When the (101̄0) face of ScMgAu₂Zn₂ [P3̄m1] (terminated by AuZn over ScMg) is calculated with DFT-r2SCAN, the outer atoms move out from slab middle (Zn) is 0.01 Å and the outer atoms move out from slab middle (Au) is -0.12 Å.
We ran DFT-r2SCAN on the (0001) face of Zr₃Ru₄In [R3̄m] (terminated by half a plane of In over Ru) and found that its outer atoms move out from slab middle (In) is -0.02 Å.
We ran r2SCAN+rVV10 on the (001) face of AlPS₄ [P4̄2c] (terminated by 2 S over AlP) and found that its outer atoms move out from slab middle (S) is 0.04 Å.
We ran DFT-r2SCAN on the (010) surface of SmMnSi2 [Cmcm] (ending in Si over Sm) and found that its outer atoms move out from slab middle (Si) is 0.04 Å.
We ran DFT-r2SCAN on the (105) face of La₅Ag₄Zn [P4/mmm] (terminated by La₅Ag₄Zn over La₅Ag₄Zn) and found that its outer atoms move out from slab middle (La) is -0.04 Å, its outer atoms move out from slab middle (Ag) is -0.20 Å and its outer atoms move out from slab middle (Zn) is -0.12 Å.
We ran DFT-r2SCAN on the (001) face of Y₂CuZn₂ [C2/m] (terminated by Zn over Cu) and found that its outer atoms move out from slab middle (Zn) is -0.17 Å.
We ran DFT-r2SCAN on the (110) face of Heusler LuPd₂In (terminated by LuPd₂In over LuPd₂In) and found that its outer atoms move out from slab middle (Lu) is 0.01 Å, its outer atoms move out from slab middle (Pd) is -0.15 Å and its outer atoms move out from slab middle (In) is 0.08 Å.
We ran DFT-r2SCAN on the (100) face of HoCuS₂ [Pnma] (terminated by S over Ho) and found that its outer atoms move out from slab middle (S) is 0.02 Å.
When the (103) surface of YbHCl [P4/nmm] (ending in YbCl over H) is calculated with DFT-r2SCAN, the outer atoms move out from slab middle (Cl) is 0.07 Å and the outer atoms move out from slab middle (Yb) is -0.40 Å.
When the (101) face of Zr₄NbC₅ [I4/mmm] (terminated by half a plane of C over Zr, C, Zr, C and Nb) is calculated with DFT-r2SCAN, the outer atoms move out from slab middle (C) is -0.36 Å.
We ran DFT-r2SCAN on the (100) face of LiCa₂InGe₂ [Pnma] (terminated by Li (out of LiCa) over Ca (out of LiCa) and CaIn) and found that its outer atoms move out from slab middle (Li) is -0.15 Å.
We ran DFT-r2SCAN on the (101̄1) face of NiMn₂O₆ [P3̄1m] (terminated by O over O and Mn) and found that its outer atoms move out from slab middle (O) is -0.01 Å.